{"compound": "LaAgPb2Al", "space_group": "#119", "method": "PBEsol+D3", "near-Fermi-level density of states (DOS, window half-width ≈ 0.2 eV) [states/eV per atom]": 0.379}
{"compound": "Y2ZnN", "space_group": "#63", "method": "BEEF-vdW", "near-Fermi-level density of states (DOS, window half-width ≈ 0.2 eV) [states/eV per atom]": 0.485}